Within r²SCAN, NaAlAsH (P63mc) (on the lattice of NaAlPH) is found to have a lowest zone-center optical phonon frequency (negative if imaginary) of 67.06 cm-1.
iodine trichloride (P1̄) (pressurized to 4 GPa) was studied in PET-OMAD-S+D3(BJ) (machine-learned potential), where its lowest zone-center optical phonon frequency (negative if imaginary) equals 65.32 cm-1.
Within GGA-PBEsol, SrPdO₃ (P6₃22) is found to have a lowest zone-center optical phonon frequency (negative if imaginary) of 43.15 cm-1, an average electronic part of the relative permittivity of 5.147, a static refractive index n(0) averaged over directions of 2.269 and a Δn (ne − no) of 0.694.
MgFeNi2C (P4/mmm) (-1.5% uniaxial strain along [100]) was studied in r²SCAN (remark: doubtful), where its lowest zone-center optical phonon frequency (negative if imaginary) equals 129.0 cm-1.
GaBP₂ (P3m1) (biaxially strained by +1.5% in the (0001) plane) was studied in HSE, where its lowest zone-center optical phonon frequency (negative if imaginary) equals 74.15 cm-1.
Co2Fe3 (C2/m) (+1.2% biaxial strain in the (001) plane) was studied in r²SCAN, where its lowest zone-center optical phonon frequency (negative if imaginary) equals 165.7 cm-1.
Al₂TaAsO₈ (Cmmm) was studied in HSE, where its lowest zone-center optical phonon frequency (negative if imaginary) equals -40.84 cm-1.
Within HSE, TaSi (Cmcm) is found to have a lowest zone-center optical phonon frequency (negative if imaginary) of 146.7 cm-1.
RbNaCa₂AsSb (P4mm) was studied in PET-OMAD-S (machine-learned potential), where its lowest zone-center optical phonon frequency (negative if imaginary) equals -27.11 cm-1.
Al₂InP₃ (P6₃22) (-3.6% (101̄0) biaxial strain, out-of-plane dimension fixed) was studied in HSE (remark: doubtful), where its lowest zone-center optical phonon frequency (negative if imaginary) equals 30.12 cm-1.
AcF₂I (P3̄m1) (-2.4% uniaxial deformation along [11̄00], cell otherwise fixed) was studied in rVV10, where its lowest zone-center optical phonon frequency (negative if imaginary) equals 35.50 cm-1.
TaCuGa₂ (P4/mmm) was studied in HSE, where its lowest zone-center optical phonon frequency (negative if imaginary) equals 120.3 cm-1.
MgCd₂Be₂Te₅ (I4̄m2) (strained +3.38% in shear between [001] and [110]) was studied in GGA-PBEsol, where its lowest zone-center optical phonon frequency (negative if imaginary) equals 29.36 cm-1, its average electronic part of the relative permittivity equals 7.674 and its static refractive index n(0) averaged over directions equals 2.770.
Within PET-OMat-S (machine-learned potential), TaNi₄Ga (F4̄3m) is found to have a lowest zone-center optical phonon frequency (negative if imaginary) of -72.35 cm-1.
Al₄SiGe₃P₄ (Cm) was studied in GGA-PBEsol, where its lowest zone-center optical phonon frequency (negative if imaginary) equals 63.11 cm-1.
Within GGA-PBEsol, Pb₇Se₂Te₅ (C2/m) is found to have a lowest zone-center optical phonon frequency (negative if imaginary) of 29.67 cm-1.
Within r²SCAN, aluminum niobate (F4̄3m) is found to have a lowest zone-center optical phonon frequency (negative if imaginary) of 43.45 cm-1.
BaPd3Au2 (P6/mmm) was studied in GGA-PBEsol, where its lowest zone-center optical phonon frequency (negative if imaginary) equals 39.76 cm-1, its phonon-limited basal-plane resistivity at 300 K equals 31.64 μΩ·cm, its ρph(300 K) along c equals 11.87 μΩ·cm and its mean free path of electrons at 300 K equals 12.08 nm.
Fe₂Cu₃ (I4/mmm) was studied in GGA-PBEsol, where its lowest zone-center optical phonon frequency (negative if imaginary) equals 117.2 cm-1.
Within GGA-PBEsol, Ca₄HfGe₃O₁₂ (P1̄) is found to have a lowest zone-center optical phonon frequency (negative if imaginary) of 116.9 cm-1, an average electronic part of the relative permittivity of 4.449 and a static refractive index n(0) averaged over directions of 2.109.
ZrSn (Cmcm) was studied in r²SCAN, where its lowest zone-center optical phonon frequency (negative if imaginary) equals 56.93 cm-1.
AlPS₂Se₂ (C2) was studied in r²SCAN, where its lowest zone-center optical phonon frequency (negative if imaginary) equals 65.57 cm-1, its directionally averaged lattice thermal conductivity κL at 300 K equals 5.103 W m⁻¹ K⁻¹ and its directionally averaged lattice thermal conductivity at 300 K without isotope scattering equals 5.228 W m⁻¹ K⁻¹.
IrGa₂ (P6̄2m) was studied in PET-MAD-S 1.6 (machine-learned potential), where its lowest zone-center optical phonon frequency (negative if imaginary) equals 77.75 cm-1.
Within PET-OMAD-S (machine-learned potential), In₂AlNAs₂ (Cm) is found to have a lowest zone-center optical phonon frequency (negative if imaginary) of 66.36 cm-1.